Cu2VO5 (P-1) was studied in DFT (r2SCAN), where its theoretical band gap E$_g$ equals 0.69 eV.
Within DFT (r2SCAN), Pt$_3$Ga$_2$As (Pnma) is found to have a theoretical band gap E$_g$ of 0.00 eV.
Cs$_4$(CN)I$_3$ (Cm) was studied in DFT (r2SCAN), where its theoretical band gap E$_g$ equals 4.41 eV.
Sc$_4$MoN$_4$ (I4/m) was studied in DFT (r2SCAN), where its theoretical band gap E$_g$ equals 0.00 eV.
Within DFT (r2SCAN), Ca2CoO4 (Fddd) is found to have a theoretical band gap E$_g$ of 1.03 eV.
Within DFT (r2SCAN), SrInRhO$_4$ (P2$_1$/m) is found to have a theoretical band gap E$_g$ of 2.06 eV.
LiV$_3$OF$_{11}$ (P2$_1$) was studied in r2SCAN+U+rVV10, where its theoretical band gap E$_g$ equals 0.90 eV.
MgW$_3$CN$_4$ (R3m) was studied in hybrid DFT (HSE06) (remark: without spin-orbit coupling), where its theoretical band gap E$_g$ equals 0.00 eV.
Within r2SCAN+rVV10, BiGeRuO$_7$ (P2$_1$) is found to have a theoretical band gap E$_g$ of 0.44 eV.
BaTi(BO3)2 (P-31c) was studied in hybrid DFT (HSE06), where its theoretical band gap E$_g$ equals 4.20 eV.
Ca3SiSe5 (C2) was studied in DFT (r2SCAN), where its theoretical band gap E$_g$ equals 2.92 eV.
BaCoInO$_4$ (C2/c) was studied in r2SCAN+U, where its theoretical band gap E$_g$ equals 0.85 eV.
YAl$_3$N$_4$ (Cm) was studied in GW (G0W0@HSE06), where its theoretical band gap E$_g$ equals 4.42 eV.
Within DFT (r2SCAN), CaRuSb$_2$Te$_6$ (P2/m) is found to have a theoretical band gap E$_g$ of 0.19 eV.
Li$_3$Ba$_2$EuBi$_3$ (P6$_3$/mcm) was studied in r2SCAN+rVV10, where its theoretical band gap E$_g$ equals 0.15 eV.
Within DFT (r2SCAN), ordered Ge$_{0.75}$Si$_{0.25}$ (Pmma) is found to have a theoretical band gap E$_g$ of 0.08 eV.
Within DFT (r2SCAN), SrAg3GaSe4 (C2/m) is found to have a theoretical band gap E$_g$ of 0.69 eV.
NiAl$_2$GeO$_6$ (R3) was studied in hybrid DFT (HSE06), where its theoretical band gap E$_g$ equals 5.11 eV.
Within r2SCAN+U+rVV10, CdMn$_2$UO$_6$ (P1) is found to have a theoretical band gap E$_g$ of 1.09 eV.
Ca2GaSnN3 (Pnma) was studied in hybrid DFT (HSE06), where its theoretical band gap E$_g$ equals 2.49 eV.
Within r2SCAN+U, Ba$_2$ZrMoO$_6$ (I4/mmm) is found to have a theoretical band gap E$_g$ of 0.72 eV.
Within HSEsol, Cs$_2$SbBr$_6$ (Fm$\bar{3}$m) is found to have a theoretical band gap E$_g$ of 0.00 eV.
Within hybrid DFT (HSE06), Ra$_2$BaIrO$_6$ (I4/m) is found to have a theoretical band gap E$_g$ of 1.88 eV.
Mo$_2$B$_2$O$_9$ (C2) was studied in DFT (r2SCAN), where its theoretical band gap E$_g$ equals 3.54 eV.